compound  symmetry  case  method  remark  result
Gd-doped monoclinic ZrO2 (P21/c) with Gd on 12.5% of cation sites and charge-compensating vacancies on 3.12% of O sites  -  clamped to the polar phase's (001) plane at 0% biaxial strain, in its own lowest orientation, one quasi-random Zr28Gd4O62 cell  HSE06 on r2SCAN+rVV10 geometries  not checked against measurements; 4f levels left out  computed band gap (counting any defect levels) 5.12 eV
amorphous In2O3 (a-In2O3)  -  O atom (bonded to 3 In; 3.62 Å from the defect) at an O vacancy (charge 0; the missing O was bonded to 3 In; nearest metals In at 1.7 Å, In at 2.1 Å, In at 2.3 Å, In at 3.3 Å and In at 4.0 Å)  r2SCAN meta-GGA  not checked against measurements; a learned potential made the glass; the structure isn't a minimum in HSE06; it may ionize in a larger cell; with the core hole its sign may differ  initial-state O 1s binding-energy shift (relative to its element's mean in the defect-free film) -0.31 eV; initial-state O 1s binding-energy shift (relative to the same atom without the defect) -0.26 eV
Hf-doped stepped Rh(211) (one dopant atom on the Rh site 4.5 Å below the surface)  -  -  rev-vdW-DF2  -  height of Hf above the clean surface's top atoms -4.52 Å; displacement of Hf from the lattice site 0.03 Å; distance from Hf to the nearest Rh 2.71 Å; Bader charge of Hf 1.56 e; largest displacement of a host atom 0.08 Å
amorphous In-Zn oxide (In:Zn = 1:2)  -  H atom (neighbours Zn at 1.70 Å (which has 4 O), In at 1.96 Å (4 O); nearest O at 2.17 and 2.39 Å) at interstitial H (charge 0; as H on metal; nearest metals Zn at 1.7 Å, In at 2.0 Å, Zn at 2.3 Å, In at 2.8 Å and In at 2.9 Å)  HSE06 on r2SCAN geometries  a learned potential made the glass; the structure isn't a minimum in HSE06; this form is never the stable one in HSE06  net s spin on the atom (in its PAW sphere) 0.179 electrons
gas-phase dissociative attachment (e + CHF=CH → H + C2HF⁻)  -  parent molecule: 2-fluorovinyl radical  r2SCAN-D4//ωB97X-D3(BJ)  not checked against measurements  thermochemical threshold energy at 0 K 2.32 eV
the reaction CCCC* → CCC* + C* on Si-terminated C54-TiSi2(111)  -  -  r2SCAN+rVV10//rev-vdW-DF2  the same calculation in rev-vdW-DF2 missed its lab check; the surface itself rearranges  activation barrier from the adsorbed reactant 1.12 eV
molybdenum mononitride  Pnma  Ru diffusion by exchange with a vacancy, on Mo's site, paired with a vacancy of Mo, axes b < c < a  r2SCAN meta-GGA  -  Bader charge of Ru (in the lowest state) 0.94 e; magnetic moment of Ru (in the lowest state) 0.0 μB; relaxation volume (in the lowest state) -6.2 Å³; shortest Ru-N distance (in the lowest state) 2.06 Å
the gas-phase oxidative addition RhCl(CO) + H2O → RhH(OH)Cl(CO)  -  -  PBE0-D3(BJ)//ωB97X-D3(BJ)  the same calculation in ωB97M-V missed its lab check on activation energies  activation enthalpy at 298 K (from separated reactants, triplet path) 148.1 kJ/mol
Σ51 (117)[1-10] symmetric tilt grain boundary in CsCl-type NiAl  -  -  RPBE  not checked against measurements  work of separation 3.18 J/m²
ZnO (wurtzite), Li content 8.33% and Sc content 8.33% of cation sites  -  stress-free, one quasi-random Zn40Li4Sc4O48 cell, single domain  r2SCAN+rVV10  this method missed its lab check  piezoelectric constant d33 20.8 pm/V; piezoelectric constant d31 -9.0 pm/V; piezoelectric constant d15 -12.6 pm/V; piezoelectric constant d33,f of a clamped film (along c) 9.07 pm/V
gas-phase dissociative ionization e⁻ + Mg(NMe2)(OH) → Mg(OH) + NMe2⁺ + 2 e⁻  -  -  CCSD(T)//ωB97X-D3(BJ)  not checked against measurements; a ground state's spin is unsure; the ion is taken intact, though it has a lower isomer  thermochemical threshold energy at 0 K 11.88 eV
α-AlF3(11-20)  -  reaction Al* + 3 F* + HNMe2(g) → Al vacancy + AlF2(NMe2)(g) + HF(g) at a top Al atom (originally bonded to 5 F), 1.39 nm² cell  rev-vdW-DF2//r2SCAN+rVV10  r2SCAN+rVV10 missed its lab check on which materials etch  overall reaction energy per atom removed 4.37 eV